DFT results

With r2SCAN, we obtain for SrGeWO6 in P312, trigonal a mean Bader charge (Sr) of 1.72 e, a mean Bader charge (Ge) of 2.55 e, a mean Bader charge (W) of 3.15 e and a mean Bader charge (O) of -1.24 e.
Calculations on Ag3Mn(IO3)6 in P-1, triclinic with r2SCAN yield a mean Bader charge (Ag) of 0.77 e, a mean Bader charge (Mn) of 1.90 e, a mean Bader charge (I) of 2.69 e and a mean Bader charge (O) of -1.13 e.
With r2SCAN+rVV10, we obtain for C2H5KN3O3PS2 in P-1, triclinic a mean Bader charge (K) of 0.87 e, a mean Bader charge (C) of 2.00 e, a mean Bader charge (P) of 2.75 e, a mean Bader charge (O) of -1.26 e, a mean Bader charge (N) of -1.53 e and a mean Bader charge (H) of 0.56 e.
Calculations on RbAuScTe3 in P2_1/m, monoclinic with r2SCAN+rVV10 yield a mean Bader charge (Rb) of 0.79 e, a mean Bader charge (Au) of -0.29 e, a mean Bader charge (Sc) of 1.68 e and a mean Bader charge (Te) of -0.73 e.
Calculations on Mg5Pd6Al in Immm, orthorhombic with r2SCAN yield a mean Bader charge (Mg) of 1.59 e, a mean Bader charge (Pd) of -1.60 e and a mean Bader charge (Al) of 1.64 e.
With r2SCAN, we obtain for CoInSn in F-43m, cubic a mean Bader charge (Co) of -0.50 e, a mean Bader charge (In) of 0.37 e and a mean Bader charge (Sn) of 0.13 e.
Calculations on Na4CuAgP2 in C2/m, monoclinic with r2SCAN yield a mean Bader charge (Na) of 0.81 e, a mean Bader charge (Cu) of -0.11 e, a mean Bader charge (Ag) of -0.31 e and a mean Bader charge (P) of -1.42 e.
With r2SCAN, we obtain for SrZnGa2Ge in Imm2, orthorhombic a mean Bader charge (Sr) of 1.39 e, a mean Bader charge (Zn) of -0.04 e, a mean Bader charge (Ga) of -0.24 e and a mean Bader charge (Ge) of -0.87 e.